Calculated properties

dimerized Si(100) (2×1) with a monolayer of Cl, one on each dimer atom, surface Si atom (bonded to Cl and 2 Si, and to O of the adsorbate; 1.9 Å below the adsorbate-free surface's top heavy atom) beside reacted HCOOH (inserted into a surface Si-Si bond), surface coverage 0.85 nm⁻² by r2SCAN+rVV10 (remark: other products may be lower) → d(Si–Cl) 2.05 Å, shortest Si-Si bond distance 2.33 Å, maximum bond distance r_max(Si–Si) 2.36 Å, surface–adsorbate Si–O bond length 1.65 Å
clean Rh(111) surface, Si atom (in ClSi; bonded to Cl, and to 3 Rh of the surface) of reacted SiH3Cl (split into ClSi (on Rh) and 3 × H (on Rh)), surface coverage 1.01 nm⁻² by r2SCAN+rVV10 (remark: other products may be lower) → d(Si–Cl) 2.03 Å, Si(adsorbate)-Rh(surface) bond distance 2.27 Å, height relative to the topmost heavy atom of the surface before adsorption 1.7 Å